Simulation summary

Ge$_{2}$SnN$_{4}$ [No. 160] by PET-OMat-S (machine-learned potential) => elastic Debye temperature 623.4 K
Te-I (0001) surface, 17.9 Å slab by DFT-PBE => electron affinity 4.96 eV [experimental value: Te (P3121): electron affinity 4.6 eV]
Sc$_{3}$Al$_{2}$N$_{5}$ (010) surface [No. 71], 4.4 Å slab by DFT-PBEsol => ionization potential 3.80 eV
TiNbC$_{2}$ [No. 166] by DFT-PBE => volume 10.7 Å³/atom
Zn$_{3}$SO$_{6}$ [No. 146], copper at the zinc position (Cu$_{\mathrm{Zn}}$) (site 3 of 3), substitution level 1/12 by DFT-PBEsol => lattice constant a 5.026 Å, lattice constant c 13.76 Å, mean distance from the doped site to its 6 nearest neighbours 2.102 Å, change in volume per atom -0.066 %
rhombohedral Li2CdSiGe2 [R3m, rhombohedral], neutral silicon-site vacancy (VSi), 24 atoms/cell by DFT (r2SCAN) => density of states within about 0.4 eV of the Fermi level 0.202 states/eV per atom
Hf$_{2}$S$_{3}$Se [No. 8], two-dimensional structure, 1-layer by rVV10 => hole mass (harmonic mean over directions) 0.219 m_e
PbZnS2 [Cm], (010) surface, 3.8 Å film by PBE0@PBE (remark: doubtful: the cells may differ in a second way, such as a distortion that only some of them made, so their differences needn't come from the stated change) => electron affinity 2.34 eV